Calculated properties

Q: What does r2SCAN+rVV10 give for CaSnSiS4 (space group Pnma)?
A: The E_compound − E_competing phases is 8 meV atom⁻¹.

Task: estimate the r2SCAN+rVV10 result for HfSeIBr (space group Pnma, no. 62).
Answer: E_compound − E_competing phases 10 meV atom⁻¹

Q: What does DFT-r2SCAN give for W(PO4)N (space group P4mm)?
A: The E_compound − E_competing phases is 33 meV atom⁻¹.

Q: What does DFT-r2SCAN give for Tm3ScTe6 (space group C2/m, no. 12)?
A: The E_compound − E_competing phases is 14 meV atom⁻¹.